Computed values

Formula & System & Functional & Remark & Result \\
\hline
gas-phase dissociation IrMe3 → IrMe2 + CH3 & - & ωB97M-V//ωB97X-D3(BJ) & not checked against measurements & D_0 2.60 eV \\
(30-34) symmetric tilt grain boundary about the [1-210] axis in hcp Re & - & LAK + Landauer transport & the same calculation in r2SCAN missed its lab check; may depend on the cell's size & area-specific resistance 1.30 fΩ m²; mean probability of electron backscattering at the interface 60.3 %; ballistic Landauer conductance per unit area 0.4650 ×10¹⁵ S/m² \\
InGaZnO4 in the amorphous phase & In atom (bonded to 5 O; to 6 O without the defect; 2.45 Å from the defect) at an O vacancy holding one H (charge +1; as H on metal; the missing O was bonded to 1 In, 1 Ga and 2 Zn; nearest metals Ga at 1.9 Å, Zn at 2.3 Å, Zn at 2.4 Å, In at 2.5 Å and Zn at 3.2 Å) & DFT-r2SCAN & such values missed their lab check, which had only other elements; a learned potential made the glass & ¹¹⁵In NMR quadrupolar coupling parameter C_Q -256 MHz; electric field gradient asymmetry parameter 0.43 \\
Al(CH3CH(CH2)CH3)2F/NiAl(110) (Al/Ni termination) & - & r2SCAN+rVV10//rev-vdW-DF2 & the same calculation in rev-vdW-DF2 missed its lab check & Ead (negative = bound) -1.92 eV; ΔE_form (ref. Al(s), CH4(g), HF(g), H2(g)) 2.50 eV \\
SiCl3I/Mo3Si(110) (Si-terminated) & - & rev-vdW-DF2 & an adsorbed state has a lower form, perhaps behind a barrier & shortest I–Mo bond length between adsorbate and surface 2.94 Å; d_max(Cl-Si) within the adsorbate 2.05 Å; Si–I bond length in the adsorbate 2.50 Å \\
OH- and NH-terminated β-Si3N4(0001) (6.0 OH/nm², 6.0 NH/nm²) & reaction O-[C3H9Si]* + Ru(EtCp)2 → O-Ru(EtCp)* + [C3H9Si]EtCp (Ru(EtCp)2 = bis(ethylcyclopentadienyl)ruthenium) at a full inhibitor layer of (dimethylamino)trimethylsilane (bound by SiMe3(NMe2) + H* → SiC3H9* + C2H7N; 2.0 per nm²), in-plane cell area 1.50 nm², pressure of the gas 10 Pa & transition-state theory on r2SCAN+rVV10 & not checked against measurements; from a constrained structure, not a true saddle; the final products' energy is unknown; the slab has a lower form; with estimated vibrations & log₁₀ of the net reaction rate per surface site (s⁻¹) at 150 °C, side reactions ignored -58.3; log₁₀ of the net reaction rate per surface site (s⁻¹) at 250 °C, side reactions ignored -47.4; log₁₀ of the net reaction rate per surface site (s⁻¹) at 350 °C, side reactions ignored -39.9 \\
gaseous CoI(CO)3⁺ & doublet, cation of: tricarbonyliodocobalt & ωB97X-D3(BJ) & a ground state's spin is unsure & ZPE correction 0.702 eV; harmonic wavenumber of the lowest-frequency vibration 47 cm-1; highest ν_harm 2324 cm-1 \\
gas-phase reaction Ta(NtBu)(NEtMe)3 → Ta(NtBu)(NHMe)(NEtMe)2 + C2H4 & - & transition-state theory on PBE0-D3(BJ) & not checked against measurements & common logarithm of the unimolecular rate coefficient in the high-pressure limit (s⁻¹), 200 °C -17.0; common logarithm of the unimolecular rate coefficient in the high-pressure limit (s⁻¹), 300 °C -11.7; common logarithm of the unimolecular rate coefficient in the high-pressure limit (s⁻¹), 400 °C -7.9 \\